DFT results

According to RPBE, the (211) surface of Ni2Pd3 in C2/m has an E_ads(N) from RPBE of 0.21 eV, an energy of adsorption of N₂ (GGA-RPBE) of -0.16 eV and a DFT-RPBE adsorption energy of atomic nitrogen minus that of N₂ of 0.38 eV.